DFT results

- GaAl3N4 (R-3m): PBEsol on HSE06 bands with spin–orbit coupling electron mobility at 300 K (mean over directions) 471.0 cm²/(V s), electron mobility at 300 K (in the basal plane) 476.7 cm²/(V s), electron mobility at 300 K (along c) 459.6 cm²/(V s); vs measured: Al0.75Ga0.25N (alloy, P63mc): electron mobility = 24 cm²/(V s) (film, 7.3e+18 carriers per cm³, n-type, Si-doped), electron mobility = 26 cm²/(V s) (film, 5.6e+18 carriers per cm³, n-type, Si-doped)
- cubic Sr2Si (Fm-3m), -1.6% biaxial strain in the (001) plane: PBEsol on HSE06 bands with spin–orbit coupling electron mobility at 300 K (mean over directions) 78.91 cm²/(V s), electron mobility at 300 K (in the strained plane, on average) 74.35 cm²/(V s), electron mobility at 300 K (normal to the strained plane) 88.03 cm²/(V s), hole mobility at 300 K (mean over directions) 25.31 cm²/(V s), hole mobility at 300 K (in the strained plane, on average) 26.87 cm²/(V s), hole mobility at 300 K (normal to the strained plane) 22.20 cm²/(V s)
- ordered Sn0.25Si0.75 (R3m): PBEsol on HSE06 bands with spin–orbit coupling electron mobility at 300 K (mean over directions) 600.3 cm²/(V s), electron mobility at 300 K (in the basal plane) 640.3 cm²/(V s), electron mobility at 300 K (along c) 520.4 cm²/(V s), electron mobility at 300 K (in the strained plane, on average) 640.3 cm²/(V s), electron mobility at 300 K (normal to the strained plane) 520.4 cm²/(V s)
- ordered CdSe0.5Te0.5 (P-4m2), [001] axis strained uniaxially by -2.25%: PBEsol on HSE06 bands with spin–orbit coupling electron mobility at 300 K (mean over directions) 967.6 cm²/(V s), electron mobility at 300 K (along the stress) 987.0 cm²/(V s), electron mobility at 300 K (across the stress, on average) 957.9 cm²/(V s), hole mobility at 300 K (mean over directions) 63.05 cm²/(V s), hole mobility at 300 K (along the stress) 58.60 cm²/(V s), hole mobility at 300 K (across the stress, on average) 65.27 cm²/(V s)
- r-BN (R3m): PBEsol on HSE06 bands with spin–orbit coupling electron mobility at 300 K (mean over directions) 257.8 cm²/(V s), electron mobility at 300 K (in the basal plane) 304.3 cm²/(V s), electron mobility at 300 K (along c) 164.8 cm²/(V s), electron mobility at 300 K (in the strained plane, on average) 304.3 cm²/(V s), electron mobility at 300 K (normal to the strained plane) 164.8 cm²/(V s), hole mobility at 300 K (mean over directions) 142.4 cm²/(V s); vs measured: BN (cubic, F-43m): hole mobility = 500 cm²/(V s) (300 K); BN (zincblende, F-43m): electron mobility = 200 cm²/(V s) (n-type, highest achieved, donor density 6e16 cm-3)
- IrMgScSi (F-43m): PBEsol on HSE06 bands with spin–orbit coupling electron mobility at 300 K (mean over directions) 202.7 cm²/(V s)
- LiTaPtHg (F-43m): PBEsol on HSE06 bands with spin–orbit coupling electron mobility at 300 K (mean over directions) 20.61 cm²/(V s), hole mobility at 300 K (mean over directions) 136.0 cm²/(V s)
- ordered ZnGe0.5Si0.5N2 (Pm): PBEsol on HSE06 bands with spin–orbit coupling electron mobility at 300 K (mean over directions) 571.2 cm²/(V s), hole mobility at 300 K (mean over directions) 35.63 cm²/(V s)
- MgGa2GeN4 (I-42m): PBEsol on HSE06 bands with spin–orbit coupling electron mobility at 300 K (mean over directions) 1220 cm²/(V s), electron mobility at 300 K (in the basal plane) 1210 cm²/(V s), electron mobility at 300 K (along c) 1241 cm²/(V s), hole mobility at 300 K (mean over directions) 58.52 cm²/(V s), hole mobility at 300 K (in the basal plane) 55.77 cm²/(V s), hole mobility at 300 K (along c) 64.00 cm²/(V s)
- ordered Sc0.5Ga0.25Al0.25N (I-4), +0.8% (001) biaxial strain: PBEsol on HSE06 bands with spin–orbit coupling electron mobility at 300 K (mean over directions) 73.46 cm²/(V s), electron mobility at 300 K (in the strained plane, on average) 74.23 cm²/(V s), electron mobility at 300 K (normal to the strained plane) 71.91 cm²/(V s)
- ordered Sc0.5In0.5N (R-3m), -1.5% (0001) biaxial strain: PBEsol on HSE06 bands with spin–orbit coupling electron mobility at 300 K (mean over directions) 251.2 cm²/(V s), electron mobility at 300 K (in the strained plane, on average) 266.9 cm²/(V s), electron mobility at 300 K (normal to the strained plane) 219.8 cm²/(V s), hole mobility at 300 K (mean over directions) 194.5 cm²/(V s), hole mobility at 300 K (in the strained plane, on average) 253.2 cm²/(V s), hole mobility at 300 K (normal to the strained plane) 77.05 cm²/(V s)
- TiSi2C3 (I-4m2), +1.5% uniaxial strain along [001]: PBEsol on HSE06 bands with spin–orbit coupling electron mobility at 300 K (mean over directions) 77.47 cm²/(V s), electron mobility at 300 K (along the stress) 9.047 cm²/(V s), electron mobility at 300 K (across the stress, on average) 111.7 cm²/(V s)
- IrKSe2 (P-3m1): PBEsol on HSE06 bands with spin–orbit coupling electron mobility at 300 K (mean over directions) 178.3 cm²/(V s), electron mobility at 300 K (in the basal plane) 221.8 cm²/(V s), electron mobility at 300 K (along c) 91.31 cm²/(V s), hole mobility at 300 K (mean over directions) 20.27 cm²/(V s), hole mobility at 300 K (in the basal plane) 25.80 cm²/(V s), hole mobility at 300 K (along c) 9.226 cm²/(V s)
- ordered Sn0.125Ge0.25Si0.625 (P-42m), [001] axis strained uniaxially by -1%: PBEsol on HSE06 bands with spin–orbit coupling (remark: doubtful) electron mobility at 300 K (mean over directions) 3294 cm²/(V s), electron mobility at 300 K (along the stress) 1928 cm²/(V s), electron mobility at 300 K (across the stress, on average) 3977 cm²/(V s)
- HfSiC2 (P3m1): PBEsol on HSE06 bands with spin–orbit coupling electron mobility at 300 K (mean over directions) 620.3 cm²/(V s), electron mobility at 300 K (in the basal plane) 859.5 cm²/(V s), electron mobility at 300 K (along c) 141.9 cm²/(V s), electron mobility at 300 K (along the stress) 141.9 cm²/(V s), electron mobility at 300 K (across the stress, on average) 859.5 cm²/(V s), hole mobility at 300 K (mean over directions) 31.19 cm²/(V s)
- IGZO (R3m): PBEsol on HSE06 bands with spin–orbit coupling electron mobility at 300 K (mean over directions) 331.4 cm²/(V s), electron mobility at 300 K (in the basal plane) 350.3 cm²/(V s), electron mobility at 300 K (along c) 293.6 cm²/(V s); vs measured: InGaZnO4 (amorphous): electron mobility = 19 cm²/(V s) (Hall mobility, high-quality film, annealed at 400 C), electron mobility = 15 cm²/(V s) (Hall mobility, high-quality film, as deposited, 3-5e19 carriers per cm3), electron mobility = 20.8 cm²/(V s) (7.7e+19 carriers per cm³, 298 K, Hall mobility, n-type, nominal target composition, film Zn content differs, van der Pauw)
- NaPSn (P3m1): PBEsol on HSE06 bands with spin–orbit coupling electron mobility at 300 K (mean over directions) 201.5 cm²/(V s), electron mobility at 300 K (in the basal plane) 229.8 cm²/(V s), electron mobility at 300 K (along c) 144.9 cm²/(V s), hole mobility at 300 K (mean over directions) 26.82 cm²/(V s), hole mobility at 300 K (in the basal plane) 5.217 cm²/(V s), hole mobility at 300 K (along c) 70.03 cm²/(V s)
- ordered Ga0.5Al0.5P (R3m), under 1.5 GPa: PBEsol on HSE06 bands with spin–orbit coupling electron mobility at 300 K (mean over directions) 337.9 cm²/(V s), electron mobility at 300 K (in the basal plane) 314.7 cm²/(V s), electron mobility at 300 K (along c) 384.1 cm²/(V s), hole mobility at 300 K (mean over directions) 158.6 cm²/(V s), hole mobility at 300 K (in the basal plane) 172.4 cm²/(V s), hole mobility at 300 K (along c) 130.8 cm²/(V s)
- α-N2SZr2, [0001] axis strained uniaxially by -1.6%: PBEsol on HSE06 bands with spin–orbit coupling electron mobility at 300 K (mean over directions) 204.1 cm²/(V s), electron mobility at 300 K (along the stress) 128.0 cm²/(V s), electron mobility at 300 K (across the stress, on average) 242.1 cm²/(V s), hole mobility at 300 K (mean over directions) 206.7 cm²/(V s), hole mobility at 300 K (along the stress) 234.2 cm²/(V s), hole mobility at 300 K (across the stress, on average) 192.9 cm²/(V s)
- InB3N4 (P-43m), -1% biaxial strain in the (111) plane: PBEsol on HSE06 bands with spin–orbit coupling electron mobility at 300 K (mean over directions) 88.12 cm²/(V s), electron mobility at 300 K (in the strained plane, on average) 94.60 cm²/(V s), electron mobility at 300 K (normal to the strained plane) 75.15 cm²/(V s)
- Cd2P2Sr (P-3m1): PBEsol on HSE06 bands with spin–orbit coupling electron mobility at 300 K (mean over directions) 890.5 cm²/(V s), electron mobility at 300 K (in the basal plane) 985.0 cm²/(V s), electron mobility at 300 K (along c) 701.6 cm²/(V s), hole mobility at 300 K (mean over directions) 126.6 cm²/(V s), hole mobility at 300 K (in the basal plane) 150.2 cm²/(V s), hole mobility at 300 K (along c) 79.58 cm²/(V s)
- zincblende beryllium sulfide, [001] axis strained uniaxially by +2%: PBEsol on HSE06 bands with spin–orbit coupling electron mobility at 300 K (mean over directions) 519.1 cm²/(V s), electron mobility at 300 K (along the stress) 653.4 cm²/(V s), electron mobility at 300 K (across the stress, on average) 451.9 cm²/(V s), hole mobility at 300 K (mean over directions) 163.7 cm²/(V s), hole mobility at 300 K (along the stress) 166.3 cm²/(V s), hole mobility at 300 K (across the stress, on average) 162.3 cm²/(V s)
- zincblende aluminum nitride, [111] axis strained uniaxially by -1.5%: PBEsol on HSE06 bands with spin–orbit coupling electron mobility at 300 K (mean over directions) 612.2 cm²/(V s), electron mobility at 300 K (along the stress) 567.2 cm²/(V s), electron mobility at 300 K (across the stress, on average) 634.7 cm²/(V s), hole mobility at 300 K (mean over directions) 47.13 cm²/(V s), hole mobility at 300 K (along the stress) 110.9 cm²/(V s), hole mobility at 300 K (across the stress, on average) 15.23 cm²/(V s); vs measured: unstrained AlN (P63mc): electron mobility = 426 cm²/(V s); unstrained AlN (wurtzite, P63mc): hole mobility = 14 cm²/(V s) (highest value)
- MgMoN2 (P63/mmc): PBEsol on HSE06 bands with spin–orbit coupling electron mobility at 300 K (mean over directions) 156.7 cm²/(V s), electron mobility at 300 K (in the basal plane) 235.0 cm²/(V s), electron mobility at 300 K (along c) 0.005 cm²/(V s), electron mobility at 300 K (in the strained plane, on average) 117.5 cm²/(V s), electron mobility at 300 K (normal to the strained plane) 235.0 cm²/(V s), hole mobility at 300 K (mean over directions) 509.0 cm²/(V s)
- AlCdIrTi (F-43m): PBEsol on HSE06 bands with spin–orbit coupling electron mobility at 300 K (mean over directions) 20.34 cm²/(V s), hole mobility at 300 K (mean over directions) 50.27 cm²/(V s)
- ordered Sc0.25Ga0.5Al0.25N (I-4): PBEsol on HSE06 bands with spin–orbit coupling electron mobility at 300 K (mean over directions) 371.1 cm²/(V s), electron mobility at 300 K (in the basal plane) 404.2 cm²/(V s), electron mobility at 300 K (along c) 304.9 cm²/(V s)
- InN4Sc2Y (P4mm): PBEsol on HSE06 bands with spin–orbit coupling electron mobility at 300 K (mean over directions) 213.4 cm²/(V s), electron mobility at 300 K (in the basal plane) 319.9 cm²/(V s), electron mobility at 300 K (in the strained plane, on average) 319.9 cm²/(V s), hole mobility at 300 K (mean over directions) 117.2 cm²/(V s), hole mobility at 300 K (in the basal plane) 170.2 cm²/(V s), hole mobility at 300 K (in the strained plane, on average) 170.2 cm²/(V s)
- indium monosulfide (R3m), -3.6% (0001) biaxial strain: PBEsol on HSE06 bands with spin–orbit coupling electron mobility at 300 K (mean over directions) 184.8 cm²/(V s), electron mobility at 300 K (in the strained plane, on average) 166.1 cm²/(V s), electron mobility at 300 K (normal to the strained plane) 222.2 cm²/(V s), hole mobility at 300 K (mean over directions) 40.88 cm²/(V s), hole mobility at 300 K (in the strained plane, on average) 8.059 cm²/(V s), hole mobility at 300 K (normal to the strained plane) 106.5 cm²/(V s); vs measured: unstrained InS (orthorhombic, Pnnm): electron mobility = 50 cm²/(V s)
- ordered InP0.75Sb0.25 (I-42m): PBEsol on HSE06 bands with spin–orbit coupling electron mobility at 300 K (mean over directions) 6760 cm²/(V s), electron mobility at 300 K (in the basal plane) 6625 cm²/(V s), electron mobility at 300 K (along c) 7029 cm²/(V s), hole mobility at 300 K (mean over directions) 233.1 cm²/(V s), hole mobility at 300 K (in the basal plane) 235.1 cm²/(V s), hole mobility at 300 K (along c) 229.1 cm²/(V s)
- ordered Mg0.5Zn0.5O (P4/nmm): PBEsol on HSE06 bands with spin–orbit coupling electron mobility at 300 K (mean over directions) 258.8 cm²/(V s), electron mobility at 300 K (in the basal plane) 263.8 cm²/(V s), electron mobility at 300 K (along c) 249.0 cm²/(V s)
- LiSbSe2 (R-3m): PBEsol on HSE06 bands with spin–orbit coupling electron mobility at 300 K (mean over directions) 174.6 cm²/(V s), electron mobility at 300 K (in the basal plane) 223.8 cm²/(V s), electron mobility at 300 K (along c) 75.98 cm²/(V s), hole mobility at 300 K (mean over directions) 22.92 cm²/(V s), hole mobility at 300 K (in the basal plane) 19.92 cm²/(V s), hole mobility at 300 K (along c) 28.90 cm²/(V s)
- AuS2Sc (R-3m): PBEsol on HSE06 bands with spin–orbit coupling electron mobility at 300 K (mean over directions) 51.15 cm²/(V s), electron mobility at 300 K (in the basal plane) 52.79 cm²/(V s), electron mobility at 300 K (along c) 47.86 cm²/(V s), hole mobility at 300 K (mean over directions) 135.6 cm²/(V s), hole mobility at 300 K (in the basal plane) 116.3 cm²/(V s), hole mobility at 300 K (along c) 174.2 cm²/(V s)